DFT results

According to DFT-r2SCAN, CuHfZn11 (space group C2/m, No. 12) has a reflectivity at 450 nm of 60 %, a reflectivity at 550 nm of 56 %, a reflectivity at 633 nm of 57 % and a reflectivity at 650 nm of 57 %.
At the DFT-r2SCAN level, AgGaAl (space group C2/m) shows a reflectivity at 450 nm of 77 %, a reflectivity at 550 nm of 73 %, a reflectivity at 633 nm of 73 % and a reflectivity at 650 nm of 73 %.
According to DFT-r2SCAN, Pd6SnTe (space group P4/mmm, No. 123) has a reflectivity at 450 nm of 62 %, a reflectivity at 550 nm of 62 %, a reflectivity at 633 nm of 63 % and a reflectivity at 650 nm of 63 %.
According to DFT-r2SCAN, Co2CrGe (space group P4/mmm) has a reflectivity at 450 nm of 53 %, a reflectivity at 550 nm of 50 %, a reflectivity at 633 nm of 47 % and a reflectivity at 650 nm of 47 %.
At the DFT-r2SCAN level, Mg3AgZn (space group Cmcm) shows a reflectivity at 450 nm of 83 %, a reflectivity at 550 nm of 82 %, a reflectivity at 633 nm of 85 % and a reflectivity at 650 nm of 85 %.
At the DFT-r2SCAN level, AuFePt2 (space group R-3m, No. 166) shows a reflectivity at 450 nm of 56 %, a reflectivity at 550 nm of 65 %, a reflectivity at 633 nm of 69 % and a reflectivity at 650 nm of 69 %.
At the DFT-r2SCAN level, Cu3LaSi (space group I4mm, No. 107) shows a reflectivity at 450 nm of 50 %, a reflectivity at 550 nm of 57 %, a reflectivity at 633 nm of 62 % and a reflectivity at 650 nm of 65 %.
At the r2SCAN+rVV10 level, Ag2PTeSe4 (space group P1) shows a reflectivity at 450 nm of 37 %, a reflectivity at 550 nm of 37 %, a reflectivity at 633 nm of 37 % and a reflectivity at 650 nm of 37 %.